* orthorhombic Fe-Al-Ga compound Fe<sub>9</sub>Al<sub>2</sub>Ga [Immm, no. 71]: DFT-PBEsol Fe<sub>3</sub>Ga–Fe<sub>3</sub>Al mixing energy (Fm-3m endmembers as reference) -1.502 meV per atom, VRH Poisson's ratio 0.313, polycrystalline longitudinal sound velocity 6.319 km/s, polycrystalline transverse sound velocity 3.295 km/s, θ<sub>D</sub>^el 488.4 K